Computed values

Compound  Space group  System  Theory  Remark  Result
SiBr adsorbed on Si/Ti-terminated C54-TiSi2(131) (axes a < b < c)  -  -  rev-vdW-DF2  this method missed its lab check; some starts fell apart, so it may be short-lived  formation energy (against SiH4(g), HBr(g) and H2(g)) -1.55 eV
beta-trisilicon tetranitride  No. 176  B–P complex (BSi–PSi), charge 0, C1 symmetry, local vibrational mode: the 2nd highest of 6, mostly of atoms other than the defect's P and B, in a phonon gap  DFT-r2SCAN  its lab check passed, but had no case like this  isotope shift of the harmonic wavenumber (¹⁵N in place of ¹⁴N at an N 1.69 Å from the defect's P) -17.0 cm-1
α-Al2O3(0001), hydroxylated, 15.3 bridging OH groups/nm²  -  reaction O-H* + CoCp2 → O-Co(C5H5)* + CpH (first ligand exchange), 1.37 nm² simulation cell  transition-state theory on r2SCAN+rVV10  this method missed its lab check on barriers; a higher saddle may lie on the way; a lower path may exist; a spin crossing wasn't calculated; its electronic state is in doubt; the path was followed in a higher electronic state  log10 of the rate constant of crossing the barrier in s⁻¹ (from the adsorbed state, 100 °C) -18.1; log10 of the rate constant of crossing the barrier in s⁻¹ (from the adsorbed state, 200 °C) -11.6; log10 of the rate constant of crossing the barrier in s⁻¹ (from the adsorbed state, 300 °C) -7.4; log10 of the rate constant of crossing the barrier in s⁻¹ (from the adsorbed state, 400 °C) -4.4
amorphous InGaZnO4 of low density (5.53 g/cm³)  -  O atom (neighbours Zn at 1.95 Å (which has 5 O), Zn at 1.99 Å (4 O), Zn at 2.15 Å (4 O), In at 2.15 Å (6 O); 3.72 Å from the defect) at an O vacancy holding one H (charge -1; as H on metal; the missing O was bonded to 1 In, 1 Ga and 2 Zn; nearest metals Ga at 1.9 Å, Zn at 2.0 Å, In at 2.2 Å, Zn at 2.7 Å and Ga at 3.5 Å)  LAK on r2SCAN geometries  such values missed their lab check; a learned potential made the glass; it may ionize in a larger cell; metals trap two of the electrons, and in HSE06 such forms are almost never as stable as charge +1; the sign means little, as η is near 1  quadrupole coupling C_Q of ¹⁷O 1.66 MHz; field-gradient asymmetry η 0.80